formula, case, method, remark, adsorption energy E_ads (negative = exothermic) [eV]
InMe3 adsorbed on amorphous SiO2 with 2.1 OSiMe3 and 2.1 OH per nm², "molecular adsorbate, areal density 0.69 nm⁻²", HSE06-D3//r2SCAN+rVV10, "not checked against measurements; distant slab atoms move, so it may depend on the cell's size; one small patch, and a learned potential made the glass; the surface is metastable, as it has a lower form", -0.87